| formula | space group | system | functional | remark | magnetic moment [μB/atom] |
|---|---|---|---|---|---|
| iron vanadium oxide FeVO4 | Cmcm, No. 63 | - | RPBE | not the ground state | 0.83 |
| Mn3Co2Ni7 intermetallic | P2/m, No. 10 | +1.6% equibiaxial strain in (001) | AM05 | - | 1.21 |
| Ti3TaCo8 intermetallic | R3m, No. 160 | - | GGA-PBEsol | doubtful | 0.07 |
| manganese oxide MnO | I-4m2, No. 119 | +0.75% equibiaxial strain in (001) | PBE+U | - | 0.00 |
| cesium thallium vanadium fluoride CsTlVF6 | Imma, No. 74 | - | r2SCAN meta-GGA | - | 0.11 |
| titanium fluoride TiF3 | - | 2D form | HSEsol | - | 0.25 |
| MnFe2CoB2 | Cm | -1.6% biaxial strain in the (001) plane | r2SCAN meta-GGA | - | 1.50 |
| lithium calcium manganese nitride Li3CaMnN3 | R-3, No. 148 | - | r2SCAN meta-GGA | - | 0.00 |